Calculated properties

HfZrBi (#107), neutral Zr antisite on the Bi site, 27-atom cell, chemical potentials of the pure elements; DFT (r2SCAN); formation energy: 1.32 eV
Ta2W4CN5 (#156), neutral C vacancy, 48-atom cell, chemical potentials of the pure elements; DFT-PBEsol; formation energy: 1.67 eV
MgCd3Se4 (#156), neutral Cd vacancy (site 3 of 3), 32-atom cell, chemical potentials of the pure elements; rev-vdW-DF2 (remark: doubtful: it includes the strain energy of another functional's geometry); formation energy: 3.25 eV
Pd5CuSn2 (#55), neutral Pd vacancy (site 3 of 3), 32-atom cell, chemical potentials of the pure elements; DFT-PBEsol; formation energy: 1.50 eV